Calculated properties

Formula, experiment, Functional, Cell length a [angstrom], Unit cell dimension c [angstrom]
t-zirconia, "a = 5.11 Å (tetragonal, face-centred fluorite-type cell)", GGA-PBEsol, 3.584, 5.179